Computed values

When orthorhombic Y2SeO5 (space group Aem2) is calculated with rVV10, the mean atomic volume is 14.7 Å^3/atom.

We ran PET-OMAD-S (machine-learned potential) on hexagonal HfAgGa (space group P-6m2) and found that its mean atomic volume is 17.4 Å^3/atom.

We ran r²SCAN on monoclinic ordered Sn0.4Si0.6 (space group Cm) (in the Ge2Si3 lattice) and found that its average nearest-neighbor distance is 2.316 Å and its average distance from the Sn site to its 4 nearest neighbors is 2.541 Å.

We ran HSE06 on orthorhombic La2GaSi3 (space group Pmm2) (in the Sr2GaSi3 lattice) and found that its D(E) averaged from about 0.2 eV below to about 0.2 eV above E_F is 0.541 states/eV per atom.